FeTaO2Se2 (P2/m, monoclinic)
functional: HSE06 hybrid DFT
maximum spin magnetic moment on a single atom: 3.678 μ_B

Y4Fe3Rh6Si5 (R-3m, rhombohedral)
functional: DFT (PBE)
maximum spin magnetic moment on a single atom: 0.990 μ_B

PbVO3 (P4mm, tetragonal), +2.25% biaxial strain in the (001) plane
functional: DFT (PBEsol)
maximum spin magnetic moment on a single atom: 0.885 μ_B
strain energy E_s: 6.229 meV per atom
⟨σ_∥⟩ (tension positive): 2.991 GPa

Sr2HfMnO6 (P4/mmm, tetragonal)
functional: r2SCAN meta-GGA
remark: not the ground state
maximum spin magnetic moment on a single atom: 2.924 μ_B

NbTi3O8 (C2/m, monoclinic), +1.2% uniaxial strain along [100]
functional: revPBE
remark: doubtful: the run may have ended in a false, metastable or unconverged electronic or spin state
maximum spin magnetic moment on a single atom: 0.010 μ_B

Ti2WCr2B5 (R-3m, rhombohedral)
functional: DFT (PBE)
maximum spin magnetic moment on a single atom: 0.090 μ_B

Cs2AgVO4 (Cmc21, orthorhombic)
functional: r2SCAN meta-GGA
maximum spin magnetic moment on a single atom: 0.000 μ_B

MnBr2, isolated sheet, +1.5% biaxial strain in its plane
functional: r2SCAN meta-GGA
maximum spin magnetic moment on a single atom: 4.538 μ_B
strain energy E_s: 2.695 meV per atom
mean in-plane 2D stress (positive = tensile): 0.647 N/m

CoTiF6 (Fm-3m, cubic), -4.5% biaxial strain in the (001) plane
functional: HSE06 hybrid DFT
remark: not the ground state
maximum spin magnetic moment on a single atom: 2.568 μ_B

rhombohedral Cr2S3
functional: r2SCAN meta-GGA
maximum spin magnetic moment on a single atom: 2.650 μ_B
measured: ordered moment = 1.82 μB (β, for Cr, 4.2 K, Cr III site)

Rb4K2Ni2O5 (P42/mnm, tetragonal)
functional: PBE+U
maximum spin magnetic moment on a single atom: 1.600 μ_B

Gd3Co6Ge2 (Im-3m, cubic)
functional: PBE+U
maximum spin magnetic moment on a single atom: 7.010 μ_B

EuCaGe (Pnma, orthorhombic)
functional: PBE+U
maximum spin magnetic moment on a single atom: 6.760 μ_B

Sr3CrMnO7 (Aea2, orthorhombic)
functional: PBE+U
maximum spin magnetic moment on a single atom: 3.020 μ_B

Mn2Sb2Al2O9 (Pbam)
functional: PBE+U
maximum spin magnetic moment on a single atom: 4.040 μ_B

W3MnB2C (Cmcm, orthorhombic)
functional: DFT (PBE)
maximum spin magnetic moment on a single atom: 1.010 μ_B